Computed values

r2SCAN gives the (210) surface of YFe4Ge2 (space group P42/mnm) a specific surface energy of 1.83 J/m^2.
r2SCAN gives Sr2BiIrO6 (space group C2/m, monoclinic) a calculated density of 7.79 g cm⁻³, an energy relative to competing phases of 52 meV per atom, a cohesive energy per atom of 4.90 eV atom⁻¹ and a N(EF) of 0.17 per eV per atom.